The reaction AsH3(g) → AsH2* + H* (dissociative adsorption) at the two atoms of one dimer (bare As and bare As) on clean AlAs(001) with the β form of the centred (4×4) reconstruction (the dimer is the middle one of its block, 1.28 nm² cell) was studied in rev-vdW-DF2//r2SCAN+rVV10 (remark: not checked against measurements), where its E(pre-reaction complex) − E(surface) − E(gas-phase reactant) equals -0.24 eV. A K_i center in zincblende CdTe (with the pure elements as reservoirs) was studied in HSE06 (remark: a lower state may be missing; not checked against measurements), where its formation energy with the Fermi level at midgap equals -0.31 eV, its stable charge state q at midgap EF equals 1 e and its energy of formation for net charge +1 with the electron chemical potential at the VBM equals -1.10 eV. Within r2SCAN molecular dynamics, the recoil ejection of S from the surface of monolayer of MoS2, then modified (S replaced by 2 O: 2.9 per nm²) (kick along the outward normal to the S atom, which has 4 S-Mo bonds to the surface and lies 2.17 Å below the highest atom, 1.40 nm² cell at 0 K, one trajectory after a recoil of 7.75 eV) is found to have a magnetization integrated over the atomic spheres of the S at 8.1 fs of 0.01 μB, a magnetization integrated over the atomic spheres of the S at 17.57 fs of 0.02 μB, a magnetization integrated over the atomic spheres of the S at 27.66 fs of 0.30 μB, a magnetization integrated over the atomic spheres of the S at 43.21 fs of 0.81 μB, a magnetization integrated over the atomic spheres of the S at 61.12 fs of 0.99 μB and a magnetization integrated over the atomic spheres of the S at 82.12 fs of 1.10 μB. Within HSE06 on r2SCAN geometries, a Zn atom (bonded to 4 O; 2.25 Å from the defect) at an O vacancy (charge +2; the missing O was bonded to 4 Zn; nearest metals Zn at 2.2 Å, Zn at 2.4 Å, Zn at 2.5 Å, Zn at 2.8 Å and Zn at 3.5 Å) in amorphous In-Zn oxide (In:Zn = 1:3) (remark: such values missed their lab check; a learned potential made the glass) is found to have a C_Q(⁶⁷Zn) of 25.9 MHz. Chlorine diffusing interstitially in orthorhombic MoN (Pnma) (at rest Cl takes a site of N and pushes that atom out, at the highest saddle for diffusion along [010], Cl next to 4 Mo and 4 N, host Mo displaced off the lattice sites) was studied in r2SCAN (remark: rough, from a coarse k-mesh), where its trace of the relaxation volume tensor equals 25.7 Å³. Within DD-RSH-CAM + a hydrogenic model with r2SCAN's band mass, a Na_i center in rhombohedral Bi2Te3 (R-3m) (remark: a lower state may be missing; spin-orbit coupling matters here, and is left out; this method missed its lab check) is found to have a (+1/0) defect level above the top of the valence band of 0.70 eV and a (+1/0) defect level below the bottom of the conduction band of 0.00 eV. Within DD-r2SCAN + one-dimensional multiphonon theory with HSE06 coupling, a Zn_Sn center in rutile SnO2 (P4_2/mnm) (net spin 3 μB at charge +1 and 2 μB at charge 0) (remark: the same atoms are lower as another defect; the carrier changes its orbital on the way; from an extrapolated curve; such values missed their lab check badly, and real capture can be far faster) is found to have a σp(T = 300 K) for direct multiphonon capture of a hole at a defect of charge 0 of 7.8e-16 cm². polar o-Hf0.5Zr0.5O2 with 6.25% of the cations replaced by Tm and 1.56% of the O sites left vacant as compensation (stress-free, one quasi-random Hf15Zr15Tm2O63 cell, uniform polarization reversal through the tetragonal structure) was studied in LDA (remark: the same calculation in r2SCAN+rVV10 missed its lab check; real films switch at far lower fields), where its intrinsic switching field from the maximum slope of the energy path, forward equals 9.7 MV/cm and its Ec (intrinsic, max. path slope, backward) equals 8.6 MV/cm. A surface Si atom (bonded to O and 2 Si, and to O of the adsorbate; 1.4 Å below the adsorbate-free surface's top heavy atom) beside reacted Co(CO)3(NO) (turned into C3HCoNO4 (with H from the slab, on Si)) on (2×1)-reconstructed Si(100) surface with one Si–OH and one Si–H per dimer, all Si–OH on the same side of the row (coverage 0.85 per nm²) was studied in r2SCAN ΔSCF on r2SCAN+rVV10 geometries (remark: its lab check passed, but had no case like this; the surface is metastable, as it has a lower form; other products may be lower), where its Si 2p3/2 BE (vs. E_vac of the adsorbate-free surface, one-point calibration to experiment) equals 105.19 eV, its Si 2p3/2 chemical shift referenced to the substrate's own Si 2p3/2 line equals 1.62 eV, its Si 2p3/2 initial-state shift vs. the substrate line equals 0.91 eV and its Si 2p3/2 final-state shift vs. the substrate line equals 0.71 eV. Within r2SCAN molecular dynamics, one impact of a neutral 35 eV Ar atom on unsupported monolayer h-BN (incident along the normal, aimed at a point 0.1 Å from the middle of the widest gap between the top atoms, on a line that passes 1.35 Å from N at the top and 1.38 Å from B at the top, slab at 0 K, depths below the host's highest atom, negative above it) (remark: one trajectory, not a mean) is found to have an increase in potential energy at t = 1 fs of -0.02 eV, an increase in potential energy at t = 6 fs of 0.32 eV, an increase in potential energy at t = 11.1 fs of 2.81 eV, an increase in potential energy at t = 16.6 fs of 11.82 eV, an increase in potential energy at t = 19.2 fs of 16.32 eV and an increase in potential energy at t = 26.3 fs of 19.51 eV. Within HISS, an N vacancy with added 2 F near the interface of Si3N4 on the polar faces of GaN (1.2 Å into the amorphous Si3N4 from interface 1, the Ga face, (0001), of GaN against Si3N4) (remark: one site in one model; shallow levels aren't counted) is found to have a stable charge from the valence band maximum to the conduction band minimum of GaN of 1 e. Na-for-W substitution in amorphous W39Si23N38 (mean over sites) was studied in PBEsol on r2SCAN geometries (remark: not checked against measurements; a learned potential made the glass; only 2 sites gave a value; sites were chosen for an easy hop of the host's atom), where its vacancy-mediated migration barrier into an adjacent W vacancy equals 0.59 eV.